Simulation summary

Q: What does PBEsol ΔSCF on r2SCAN+rVV10 geometries give for a surface O atom (bonded to 3 Al, and to Al of the adsorbate; 0.2 Å below the adsorbate-free surface's top heavy atom; one of 3 alike) beside reacted AlMe2(OiPr) (split into C4H10AlO (on Al and O) and CH3 (on Al)) on clean (0001)-oriented α-Al2O3 surface (θ = 0.73 nm⁻²) (remark: its lab check passed, but had no case like this; other products may be lower)?
A: The core-level O 1s binding energy (from the vacuum level of the adsorbate-free surface, calibrated to one measured line) is 536.40 eV and the core-level O 1s binding-energy shift (relative to the substrate's own line) is 0.94 eV.

Task: estimate the PBEsol ΔSCF on r2SCAN+rVV10 geometries result for an O atom (in a molecule with no bond to the surface; bonded to C and Si; one of 4 alike) of intact adsorbed Si(OEt)4 on a-SiO2 with OH coverage of 4.1 nm⁻² (θ = 0.69 nm⁻²) (remark: its lab check passed, but had no case like this; one small patch, and a learned potential made the glass; the surface is metastable, as it has a lower form).
Answer: core-level O 1s binding energy (from the vacuum level of the adsorbate-free surface, calibrated to one measured line) 537.98 eV and core-level O 1s binding-energy shift (relative to the substrate's own line) -0.18 eV

Task: estimate the r2SCAN ΔSCF on r2SCAN+rVV10 geometries result for a surface O atom (bonded to Ga and In, and to Zn of the adsorbate; 1.1 Å below the adsorbate-free surface's top heavy atom; one of 2 alike) beside reacted ZnMe2 (split into CH3Zn (on O) and CH3 (on In)) on bare non-crystalline InGaZnO4 (θ = 0.86 nm⁻²) (remark: its lab check passed, but had no case like this; one small patch, and a learned potential made the glass; other products may be lower).
Answer: core-level O 1s binding energy (from the vacuum level of the adsorbate-free surface, calibrated to one measured line) 536.01 eV, core-level O 1s binding-energy shift (relative to the substrate's own line) -0.02 eV, initial-state part of the O 1s shift (relative to the substrate's own line) -0.26 eV and final-state (screening) part of the O 1s shift (relative to the substrate's own line) 0.24 eV

Task: estimate the r2SCAN ΔSCF on r2SCAN+rVV10 geometries result for a surface O atom (bonded to Zr, and to Hf of the adsorbate; 0.4 Å above the adsorbate-free surface's top heavy atom) beside the adsorbed product of the step O-H* + O-Hf(C5H5)(NMe2)2* → (O)2Hf(C5H5)(NMe2)* + HNMe2 (earlier: HfCp(NMe2)3 binds at O-H and loses NMe2 as HNMe2) on monoclinic ZrO2(-111) hydroxylated to 4.5 bridged OH groups/nm² (θ = 0.75 nm⁻²) (remark: its lab check passed, but had no case like this; the product may have lower forms).
Answer: core-level O 1s binding energy (from the vacuum level of the adsorbate-free surface, calibrated to one measured line) 534.25 eV, core-level O 1s binding-energy shift (relative to the substrate's own line) -0.41 eV, initial-state part of the O 1s shift (relative to the substrate's own line) -0.48 eV and final-state (screening) part of the O 1s shift (relative to the substrate's own line) 0.07 eV

Q: What does LAK ΔSCF on r2SCAN geometries give for an O atom (bonded to 5 Hf at 2.24 to 2.70 Å; 4.3 Å into the amorphous HfO2 from the electrode's outer plane) in a stack of HfO2 (amorphous) contacted on both sides by TaN(001) (remark: atoms' shifts narrowly missed their lab check; one small model of the interface; the oxide's binding energies are probably too high)?
A: The core-level O 1s binding energy (from the Fermi level, calibrated to one measured line) is 531.40 eV.

Q: What does LAK ΔSCF on r2SCAN geometries give for an O atom (bonded to 4 Hf at 2.01 to 2.48 Å; 4.2 Å into the amorphous HfO2 from the electrode's outer plane) in a stack of amorphous HfO2 between Ti3AlC(001) electrodes (remark: atoms' shifts narrowly missed their lab check; one small model of the interface; the stack's own moments are left out; the oxide's binding energies are probably too high)?
A: The core-level O 1s binding energy (from the Fermi level, calibrated to one measured line) is 531.56 eV.

Task: estimate the PBEsol ΔSCF on r2SCAN+rVV10 geometries result for an O atom (in O2; bonded to O) of reacted O3 (split into O2 (on Si) and H2NO (with NH2 from the slab, with no bond to the surface)) on β-Si3N4(0001) (6.0 NH2/nm², 6.0 NH/nm²) (θ = 0.67 nm⁻²) (remark: its lab check passed, but had no case like this; other products may be lower; less sure, as electrons probably drifted into a level that the hole pulls down).
Answer: core-level O 1s binding energy (from the vacuum level of the adsorbate-free surface, calibrated to one measured line) 535.95 eV

Task: estimate the PBEsol ΔSCF on r2SCAN+rVV10 geometries result for an O atom (in C2H6HfO2; bonded to C and Hf) of the adsorbed product of the step O-H* + O-Hf(OMe)3* → (O)2Hf(OMe)2* + MeOH (earlier: Hf(OMe)4 monomer binds at O-H and loses OMe as MeOH) on hydroxylated monoclinic HfO2(-111) surface (2.3 terminal OH/nm², 2.3 bridging OH/nm²) (θ = 0.76 nm⁻²) (remark: its lab check passed, but had no case like this; the product may have lower forms).
Answer: core-level O 1s binding energy (from the vacuum level of the adsorbate-free surface, calibrated to one measured line) 536.76 eV and core-level O 1s binding-energy shift (relative to the substrate's own line) 1.41 eV

Task: estimate the PBEsol ΔSCF on r2SCAN+rVV10 geometries result for a surface O atom (bonded to 3 Ru, and to Al of the adsorbate; 0.2 Å above the adsorbate-free surface's top heavy atom) beside reacted AlHMe2 (split into CH4Al (on O and Ru) and CH3 (on Ru)) on (2×2)-O/Ru(0001) (0.25 ML, hcp hollow) (θ = 0.99 nm⁻²) (remark: its lab check passed, but had no case like this; other products may be lower).
Answer: core-level O 1s binding energy (from the Fermi level, calibrated to one measured line) 530.91 eV

Task: estimate the LAK ΔSCF on r2SCAN geometries result for an O atom (bonded to 3 Hf at 2.12 to 2.18 Å and 1 Ti at 2.25 Å; 5.1 Å from the defect's centre; 2.2 Å into the monoclinic HfO2(010) from the electrode's outer plane) at an O vacancy (4.2 Å into the monoclinic HfO2(010) from the electrode's outer plane) in a stack of HfO2 (monoclinic, (010) orientation) between TiN(001) electrode layers (remark: atoms' shifts narrowly missed their lab check; one small model of the interface; the stack has a lower, rebuilt form; atoms move off their sites; the oxide's binding energies are probably too high).
Answer: core-level O 1s binding energy (from the Fermi level, calibrated to one measured line) 531.77 eV

Q: What does PBEsol ΔSCF on r2SCAN+rVV10 geometries give for an O atom (in OH; bonded to H, and to Si of the surface; one of 2 alike) of reacted H2O2 (split into 2 × OH (on Si)) on bare Si(100) in the p(2×2) buckled-dimer reconstruction (θ = 0.85 nm⁻²) (remark: other products may be lower)?
A: The core-level O 1s binding energy (from the vacuum level of the adsorbate-free surface, calibrated to one measured line) is 537.01 eV.

Task: estimate the RPBE ΔSCF on r2SCAN+rVV10 geometries result for an O atom (bonded to C and Hf, and to Cu of the surface; one of 2 alike) of intact adsorbed Hf(OMe)4 on clean Cu(111) (θ = 1.14 nm⁻²) (remark: its lab check passed, but had no case like this).
Answer: core-level O 1s binding energy (from the Fermi level, calibrated to one measured line) 531.09 eV

Q: What does PBEsol ΔSCF on r2SCAN geometries give for an O atom (bonded to 2 Zr at 1.99 to 2.01 Å and 1 Ti at 2.05 Å; 2.0 Å into the monoclinic ZrO2(010) from the electrode's outer plane) in a stack of monoclinic ZrO2(010) between TiN(001) electrodes (remark: atoms' shifts narrowly missed their lab check; one small model of the interface; the stack has a lower, rebuilt form; the stack's own moments are left out; the oxide's binding energies are probably too high)?
A: The core-level O 1s binding energy (from the Fermi level, calibrated to one measured line) is 530.99 eV.